DFT results

tetragonal iron hemiboride(101), 4.8 Å film / PBEsol / average nearest-neighbor distance ⟨d$_{NN}$⟩: 2.049 angstrom / slab thickness between the outermost nuclei: 3.590 angstrom / shortest interatomic distance: 1.987 angstrom
HgNa$_{2}$O$_{2}$ in I4/mmm, no. 139, neutral Na$_\text{Hg}$, 25-atom cell, from the pure elements / SevenNet-l3i5+D3(BJ) (machine-learned potential) / formation energy: 0.20 eV
S$_{5}$SeZn$_{6}$ in Cm, no. 8, neutral Se$_\text{S}$ (site 2 of 5), 24-atom cell / r2SCAN / calculated widest band gap in the vicinity of the Fermi level: 2.410 eV / calculated energy gap between occupied and unoccupied states: 2.410 eV
ilmenite cadmium metastannate(11-20) in R-3, no. 148, 11.0 Å film / PBE / ionization energy: 6.75 eV
WMoN2 in P63/mmc, neutral Mo-on-W antisite, under +0.75% of biaxial strain in the (0001) plane (on the ordered crystal's own axes), 32-atom cell, from the pure elements / optB88-vdW (remark: doubtful: it includes the strain energy of another functional's geometry) / formation energy: -0.58 eV
AlIn$_{2}$P$_{3}$ in P3m1, no. 156, neutral V$_\text{Al}$, 24-atom cell / PBE (remark: doubtful: the moment doesn't fit the electron count, so bands are partly filled on this k-mesh) / calculated widest band gap in the vicinity of the Fermi level: 0.645 eV / calculated energy gap between occupied and unoccupied states: 0.000 eV
NbMo3N4 in P-6m2, W substituting for Nb, 1 in 4 / RPBE / near-Fermi-level density of states (DOS, window half-width ≈ 0.4 eV): 0.362 states/eV per atom
MgO$_{8}$Zn$_{7}$ in Pm, no. 6, neutral V$_\text{O}$ (site 3 of 8), 32-atom cell / HSE06@PBE / calculated widest band gap in the vicinity of the Fermi level: 2.507 eV / calculated energy gap between occupied and unoccupied states: 2.507 eV